According to r2SCAN-D4//ωB97X-D3(BJ), the gas-phase ion-pair formation e⁻ + IrCp(NCMe) → Ir(NCMe)⁺ + Cp⁻ + e⁻ (NCMe: acetonitrile) (remark: not checked against measurements) has a thermochemical threshold energy at 0 K of 10.14 eV.

At the CCSD(T)//ωB97X-D3(BJ) level, the gas-phase dissociative ionization e⁻ + Ru(CO)(PMe3) → Ru(CO)⁺ + PMe3 + 2 e⁻ (remark: not checked against measurements; some of this molecule's thresholds have a large triples correction; a ground state's spin is unsure) shows a thermochemical threshold energy at 0 K of 9.60 eV.

According to r2SCAN-D4//ωB97X-D3(BJ), dissociative ionization of gaseous Mn(CF3)(CO)4 by electron impact to give Mn(CO)4 + CF3⁺ + 2 e⁻ (remark: not checked against measurements; a ground state's spin is unsure) has a thermochemical threshold energy at 0 K of 11.71 eV.

At the B2GP-PLYP-D3(BJ)//ωB97X-D3(BJ) level, the gas-phase ion-pair formation e⁻ + CoCl2(thf) → CoCl(thf)⁺ + Cl⁻ + e⁻ (thf: tetrahydrofuran) (remark: not checked against measurements) shows a thermochemical threshold energy at 0 K of 7.15 eV.

At the CCSD(T)//ωB97X-D3(BJ) level, the reaction WF4(OH)(g) + e⁻ → WF4⁺(g) + OH⁻(g) + e⁻ (remark: not checked against measurements) shows a thermochemical threshold energy at 0 K of 11.22 eV.

According to PBE0-D3(BJ)//ωB97X-D3(BJ), the gas-phase dissociative ionization e⁻ + MoCl(NCMe)2 → Mo(NCMe)2⁺ (rearranged) + Cl + 2 e⁻ (NCMe: acetonitrile) (remark: not checked against measurements) has a thermochemical threshold energy at 0 K of 9.95 eV.

At the B2GP-PLYP-D3(BJ)//ωB97X-D3(BJ) level, the gas-phase dissociative electron attachment e⁻ + Zr(vinyl)(NMe2)3 → Zr(vinyl)(NMe2)2⁻ + NMe2 (remark: not checked against measurements) shows a thermochemical threshold energy at 0 K of 3.70 eV.

According to CCSD(T)//ωB97X-D3(BJ), the gas-phase ion-pair formation e⁻ + ScPhCl2 → ScCl2⁺ + Ph⁻ + e⁻ (remark: not checked against measurements) has a thermochemical threshold energy at 0 K of 9.70 eV.

According to B2GP-PLYP-D3(BJ)//ωB97X-D3(BJ), the gas-phase dissociative electron attachment e⁻ + SbMe2(NHtBu) → SbMe2 + NHtBu⁻ (remark: not checked against measurements) has a thermochemical threshold energy at 0 K of 1.83 eV.

At the PBE0-D3(BJ)//ωB97X-D3(BJ) level, the gas-phase dissociative ionization e⁻ + Hf(NMe2)3(OAc) → Hf(NMe2)3⁺ + OAc + 2 e⁻ (remark: not checked against measurements) shows a thermochemical threshold energy at 0 K of 10.84 eV.

At the r2SCAN-D4//ωB97X-D3(BJ) level, the gas-phase dissociative electron attachment e⁻ + GaMe2(iPr-amd) → GaMe2 + iPr-amd⁻ (iPr-amd: N,N'-diisopropylacetamidinato) (remark: not checked against measurements) shows a thermochemical threshold energy at 0 K of 2.30 eV.

At the B2GP-PLYP-D3(BJ)//ωB97X-D3(BJ) level, the gas-phase dissociative electron attachment e⁻ + AlMe2(iPr-amd) → AlMe2 + iPr-amd⁻ (iPr-amd: N,N'-diisopropylacetamidinato) (remark: not checked against measurements) shows a thermochemical threshold energy at 0 K of 3.37 eV.